DFT results

We ran DFT-r2SCAN on a (100) slab of orthorhombic Al$_{3}$Cu$_{2}$Ir (space group No. 65) (t$_{film}$ = 8.4 Å) (remark: doubtful: it includes the strain energy of another functional's geometry) and found that its E$_{surf}$ is 1.31 J/m2.